Computed values

C9H4ClErN2O8 in P-1; r2SCAN+rVV10; formation energy per atom -0.64 eV atom⁻¹
monoclinic TiSn(PO4)2 in #11; r2SCAN+rVV10; formation energy per atom -2.47 eV atom⁻¹
Fe0.375Ga0.625P in #216, random substitutional alloy; r2SCAN meta-GGA; formation energy per atom -0.25 eV atom⁻¹
Cu0.875Ag0.125InSe2 in #122, random substitutional alloy; r2SCAN+rVV10; formation energy per atom -0.53 eV atom⁻¹
CaVAlO4 in #62, random substitutional alloy; r2SCAN+U; formation energy per atom -3.08 eV atom⁻¹
Bi2.571Sb1.429GeTe7 in P-3m1, random alloy; r2SCAN+rVV10; formation energy per atom -0.19 eV atom⁻¹
orthorhombic LaFeC in #69; r2SCAN+rVV10; formation energy per atom -0.10 eV atom⁻¹
orthorhombic Ta2NiS5 in #63; r2SCAN+rVV10; formation energy per atom -1.06 eV atom⁻¹